First-principles data

Q: What does LDA give for CoNi$_{2}$Si$_{6}$ (No. 71)?
A: The electronic density of states near the Fermi level (within about 0.2 eV) is 0.155 states/eV per atom.

Task: estimate the PBE+D3(BJ) result for the $\mathrm{Va_{Se}}^{0}$ defect (next to 3 Ta) in VTaSe$_{4}$ (No. 187) (24-atom simulation cell).
Answer: electronic density of states near the Fermi level (within about 0.4 eV) 0.416 states/eV per atom, spin polarization near E$_{F}$ -17.93 %, net spin magnetic moment per cell 3.586 μ_B and largest atomic spin magnetic moment 0.893 μ_B

Task: estimate the HSE06 result for a Fe dopant on a Ti site (Fe_Ti) in Sr₂TiMoO₆ (I4/m, tetragonal) (1 in 4).
Answer: largest atomic spin magnetic moment 3.820 μ_B

Q: What does BLYP give for SnSi$_{5}$C$_{6}$ (No. 156)?
A: The calculated largest E$_{g}$ near the Fermi energy is 0.966 eV and the calculated occupied-unoccupied gap is 0.966 eV.

Task: estimate the PBE result for the $\mathrm{Ge_{i}}^{0}$ defect in zinc metagermanate ilmenite (40-atom host supercell, chemical potentials taken from the elemental phases).
Answer: formation energy 5.54 eV

Task: estimate the r²SCAN result for the $\mathrm{P_{C}}$ defect (next to 3 Mo and 3 W) in W$_{2}$MoC$_{3}$ (No. 187) (16.7% P doping).
Answer: a-axis lattice constant 2.958 Å, lattice parameter c 8.753 Å, avg. dopant–NN distance (6 neighbors) 2.415 Å and change in average atomic volume 5.929 %

Q: What does LDA give for SrCaNb$_{2}$O$_{6}$ (No. 99)?
A: The electronic density of states near the Fermi level (within about 0.4 eV) is 0.250 states/eV per atom.

Q: What does PBEsol give for MgHgTe$_{2}$ (No. 160)?
A: The cell volume per atom is 34.0 Å^3/atom.

Task: estimate the PBE+D3(BJ) result for the $\mathrm{S_{Se}}$ defect (site 2 of 5) in Mo$_{4}$Se$_{5}$Te$_{3}$ (No. 156) (1 out of 15).
Answer: calculated largest E$_{g}$ near the Fermi energy 0.356 eV and calculated occupied-unoccupied gap 0.356 eV

Q: What does PET-OMAD-S (machine-learned potential) give for the (001) surface of silver (Ag) (No. 225) (8.1 Å thick film)?
A: The specific surface energy is 1.15 J m⁻².
In experiments on Ag (Fm-3m), the mean surface energy is 1.12 J/m² (solid at melting point).

Q: What does HSE06 give for a neutral S-on-W antisite in a sheet of WS2 (36-atom cell)?
A: The VBM depth below vacuum is 5.57 eV.

Q: What does rev-vdW-DF2 give for a 2D sheet of boron nitride (BN) (No. 42) (number of layers: 1)?
A: The cleavage energy E$_{cl}$ is 0.34 J m⁻².